surface reaction Ir(CH2CHCH2)(CH2CCH2)_ads → Ir(CH2CHCH2)_ads + CH2CCH2_ads over Ir(211) / rev-vdW-DF2 (remark: this method missed its lab check) / intrinsic activation energy of the surface step, from the adsorbed reactant: 0.76 eV
Ru–CH3NC(CH3)NCH2 bond cleavage in adsorbed Ru(CH3NC(CH3)NCH2) on Ru(10-11), with both fragments staying adsorbed / optB88-vdW//rev-vdW-DF2 (remark: the same calculation in rev-vdW-DF2 missed its lab check; an earlier saddle may be higher) / intrinsic activation energy of the surface step, from the adsorbed reactant: 0.47 eV
Cl-transfer step from adsorbed SiHCl2 to the Rh(111) surface, SiHCl2* → SiHCl* + Cl* / rev-vdW-DF2 (remark: this method missed its lab check) / intrinsic activation energy of the surface step, from the adsorbed reactant: 0.05 eV
decomposition of the SiH adsorbate to H and Si adatoms on molybdenum (111) / optB88-vdW//rev-vdW-DF2 (remark: the same calculation in rev-vdW-DF2 missed its lab check) / intrinsic activation energy of the surface step, from the adsorbed reactant: 0.16 eV